We ran OFR2 on Co2Pt4AuCu in P4mm and found that its magnetic moment per atom is 0.61 μ_B/atom.
When rhombohedral TaV2MoO6 in R3, no. 146 ((0001)-plane biaxial strain: +0.8%) is calculated with LDA (remark: doubtful: the cells may differ in a second way, such as a distortion that only some of them made, so their differences needn't come from the stated change), the magnetic moment per atom is 0.31 μ_B/atom.
We ran TM on Pd9NiAg2 in P4/mmm (remark: doubtful: the k-mesh, or the interpolation on it, may be too coarse) and found that its magnetic moment per atom is 0.15 μ_B/atom.
When wolframite-type nickel molybdate in P2/c, no. 13 (uniaxial strain ∥ [010]: +1.6%) is calculated with TASK, the magnetic moment per atom is 0.33 μ_B/atom.
When tetragonal VMn2Sn in P4/mmm, no. 123 is calculated with TM (remark: doubtful), the magnetic moment per atom is 0.71 μ_B/atom.
We ran optPBE-vdW on orthorhombic Co8InSiAl6 in Fmmm, no. 69 and found that its magnetic moment per atom is 0.09 μ_B/atom.
We ran r2SCAN on RbMgCrCl6 in P312 and found that its magnetic moment per atom is 0.33 μ_B/atom.
We ran MS2 on tetragonal Bi2RuFeO6 in P4/mmm, no. 123 (remark: doubtful: the run may have ended in a false, metastable or unconverged electronic or spin state) and found that its magnetic moment per atom is 0.21 μ_B/atom.
We ran PBEsol+U on rhombohedral Ca3NiMnO6 in R-3c, no. 167 ((11-20)-plane biaxial strain: -1.2%) (remark: not the ground state) and found that its magnetic moment per atom is 0.45 μ_B/atom.
When zinc-blende manganese telluride ((111)-plane biaxial strain: -1.5%) is calculated with LDA, the magnetic moment per atom is 2.23 μ_B/atom.
When trigonal LiSmPd2P2 in P-3m1, no. 164 (uniaxial strain ∥ [1-100]: -1.2%) is calculated with PBEsol, the magnetic moment per atom is 0.92 μ_B/atom.
We ran HSE06 on trigonal MnNiSe2O8 in P-3m1, no. 164 (remark: not the ground state) and found that its magnetic moment per atom is 0.58 μ_B/atom.
We ran BEEF-vdW on cubic Ba2RuCdO6 in Fm-3m, no. 225 (at the lattice parameters of Ba2RuZnO6) and found that its magnetic moment per atom is 0.20 μ_B/atom.
When tetragonal Ni5Co2Sn in I4/mmm, no. 139 is calculated with r2SCAN, the magnetic moment per atom is 0.76 μ_B/atom.
We ran HSE06 on cubic CoNi3Se4 in P-43m, no. 215 (remark: doubtful) and found that its magnetic moment per atom is 0.14 μ_B/atom.
We ran AM05 on tetragonal CoNi2Ga in P4/mmm, no. 123 and found that its magnetic moment per atom is 0.46 μ_B/atom.